compound  symmetry  system  experimental value  theory  remark  mean electron effective mass [m_e]
Cs₂PbSnBr₆  Fm3̄m, no. 225  under uniaxial strain of +1.6% in the [001] direction  -  DFT (LDA)  -  0.12
Cd₃Hg₃Be₅ZnS₁₂  P31m, no. 157  biaxial ε_∥ = -4.5%, (0001) plane  -  DFT-PBE  -  0.13
GaAl₂N₃  P3m1, no. 156  under uniaxial strain of +1% in the [0001] direction  -  r²SCAN+D3(BJ)  -  0.26
α-boron  R3̄m, no. 166  (101̄0)-plane biaxial strain: -2.4%, cell clamped out of plane  unstrained B (β-rhombohedral, R-3m): electron mass 4.5 m_e  DFT-r2SCAN  doubtful  1.60
ZrSSe  C2/m, no. 12  -  -  r²SCAN+D3(BJ)  doubtful  0.56
hexagonal La2O3  P-3m1  -  -  DFT (LDA)  doubtful  1.30
SrHfO2  R3m  -  -  TPSS  doubtful  0.88
Bi2Al4O9  Pbam  -  -  DFT-PBEsol  -  0.56
Sr₂HfTiO₆  P4/mmm, no. 123  biaxial ε_∥ = +1.5%, (110) plane  -  DFT-PBE  -  0.68
alpha-sodium disulfide  P6̄2m, no. 189  (0001)-plane biaxial strain: +2%, cell clamped out of plane  -  DFT-PBE  -  0.39
rock salt thallium(I) bromide  Fm3̄m, no. 225  in the unit cell of TlI  unstrained TlBr (Pm-3m): electron mass 0.52 m_e (polaron mass, cyclotron resonance)  DFT-PBEsol  -  0.35
CsTlAs₂F₁₂  P1̄, no. 2  biaxial ε_∥ = -2.4%, (001) plane  -  DFT-PBE  -  1.03
AlGa3N4  P3m1  -1.5% uniaxial strain along [11-20]  -  DFT-PBE  -  0.21
HfSn2N4  Pm  -  -  DFT-PBEsol  -  0.22
YInGa₂O₆  R3, no. 146  -  -  DFT (LDA)  -  0.27
GeSnO₄  P6̄m2, no. 187  -  -  LAK  -  0.36
fluorite TiO2  Fm-3m  -  TiO2 (anatase, I41/amd): electron mass 1 m_e (single crystal)  DFT-PBEsol  -  0.68
zinc blende aluminum nitride  -  biaxial ε_∥ = -2%, (111) plane  -  DFT-PBE  -  0.37
InGa2P3  I-4m2  +2.25% shear strain between [100] and [001]  -  DFT-PBEsol  -  0.10
Pb3HfZr2O9  P4/mmm  -  -  DFT-PBEsol  doubtful  0.27
NaInCl₄ (sodium tetrachloroindate)  R3̄m, no. 166  -  -  PBE+D3(BJ)  -  0.45
GaAlAs₂  P3m1, no. 156  at 1 gigapascals  -  PBE+D4  -  0.06
HfGeO4  Cmmm  -  -  LAK  -  0.38
CaGe2O5  P-1  +3% uniaxial strain along [010]  -  DFT-r2SCAN  -  0.35
Sn2PbZrO6  Fm-3m  -  -  DFT-PBE  -  0.26
LaYAl2O6  I-42m  +1.6% biaxial strain in the (001) plane, other dimensions held  -  DFT-PBEsol  -  0.65
Y₄Ti₃SnO₁₄  R3̄m, no. 166  -  -  DFT-PBEsol  -  1.52
Bi2OSBr2  P-4m2  -  -  r²SCAN+D4  -  0.25
W₄S₃Se₅  P3m1, no. 156  -  -  revTPSS  -  0.42
CsLi₃S₂  P3̄m1, no. 164  -  -  PBE+U  -  0.44
Al₃PAsSb  Cm, no. 8  -  -  DFT (LDA)  -  0.33
SiGe3O8  C2  +3% uniaxial strain along [100], other dimensions held  -  DFT-PBEsol  -  0.51